Simulation summary

According to r²SCAN, tetragonal MgZnSi2P4 [I-4] has a hole polaron mass of 0.54 m_e.
According to r²SCAN, triclinic Lu3CuO6 [P-1] has a hole polaron mass of 4.3 m_e.
At the r2SCAN+rVV10 and r2SCAN level, orthorhombic ordered CaSe0.8S0.2 [Immm] shows a hole polaron mass of 0.93 m_e.
According to r²SCAN, tetragonal BeZnSi2P4 [I-4] has a hole polaron mass of 0.48 m_e.
According to r²SCAN, chalcopyrite magnesium germanium phosphide has a hole polaron mass of 0.46 m_e.
At the r²SCAN level, monoclinic InAl2P3 [Cc] shows a hole polaron mass of 0.64 m_e.
At the r2SCAN+rVV10 and r2SCAN level, MgZnTe2 [Pmc21] shows a hole polaron mass of 0.94 m_e.
According to r2SCAN+rVV10 and r2SCAN, Ba3NbAs3O [Pnma] has a hole polaron mass of 1.4 m_e.
According to r²SCAN, orthorhombic YMgInS4 [Imma] has a hole polaron mass of 1.7 m_e.
At the r²SCAN level, orthorhombic SrYAgSeS2 [Cmcm] shows a hole polaron mass of 1.7 m_e.
At the r²SCAN level, monoclinic Bi4MgO9 [P2/c] shows a hole polaron mass of 5.4 m_e.
At the r2SCAN+rVV10 and r2SCAN level, ZnBeTe2 [Cm] shows a hole polaron mass of 0.51 m_e.
At the r²SCAN level, orthorhombic ZnBeSe2 [Pmn21] shows a hole polaron mass of 0.68 m_e.
According to r²SCAN, half-Heusler TiNiGe has a hole polaron mass of 1.2 m_e.
At the r²SCAN level, Cu3PSe4 [Pmn21] shows a hole polaron mass of 0.45 m_e.
According to r²SCAN, UO2Cl2 [Pnma] has a hole polaron mass of 2.7 m_e.
At the r2SCAN+rVV10 and r2SCAN level, monoclinic Bi4Sb2S9 [C2/c] shows a hole polaron mass of 1.4 m_e.
At the r2SCAN+rVV10 and r2SCAN level, monoclinic BiSb3S6 [P21/m] shows a hole polaron mass of 3.4 m_e.
According to r2SCAN+rVV10 and r2SCAN, rhombohedral AgSbS3 [R-3] has a hole polaron mass of 0.90 m_e.
At the r2SCAN+rVV10 and r2SCAN level, tetragonal Ba2ThS6 [P42/nmc] shows a hole polaron mass of 2.5 m_e.
According to r²SCAN, cubic Ca4Ta6O19 [I23] has a hole polaron mass of 9.3 m_e.
At the r²SCAN level, Zn2GeSiP4 [I-4] shows a hole polaron mass of 0.46 m_e.
According to r²SCAN, tetragonal MgGa2SiN4 [I-42m] has a hole polaron mass of 1.8 m_e.
According to r²SCAN, tetragonal B2AsP [I-42d] has a hole polaron mass of 0.34 m_e.
At the r²SCAN level, tetragonal Cu2InAlSe4 [I-4] shows a hole polaron mass of 1.2 m_e.
At the r²SCAN level, soddyite (U2SiO8·2H2O) shows a hole polaron mass of 10 m_e.
According to r2SCAN+rVV10 and r2SCAN, monoclinic Ga2TeSeS [Cc] has a hole polaron mass of 0.99 m_e.
According to r²SCAN, CuAu-ordered Ga2AsP [P-4m2] has a hole polaron mass of 0.40 m_e.
At the r2SCAN+rVV10 and r2SCAN level, tetragonal ordered Mg0.25Zn0.75Te [I-42m] shows a hole polaron mass of 0.65 m_e.
According to r2SCAN+rVV10 and r2SCAN, hexagonal KZnAs [P-6m2] has a hole polaron mass of 0.46 m_e.
According to r²SCAN, monoclinic CuAlTeSe [Cc] has a hole polaron mass of 0.53 m_e.
According to r2SCAN+rVV10 and r2SCAN, rhombohedral ordered Ba0.5Sr0.5Te [R-3m] has a hole polaron mass of 0.86 m_e.